Simulation summary

Crystal, Space group, System, Method, Result
K2CuP, No. 63, "neutral antisite copper on the phosphorus sublattice (CuP), 32-atom supercell, referenced to the pure elements", DFT-r2SCAN, E_f 4.07 eV
(110) Mg2RhAu surface, No. 225, 4.5 Å thick film, MS1, work function 3.87 eV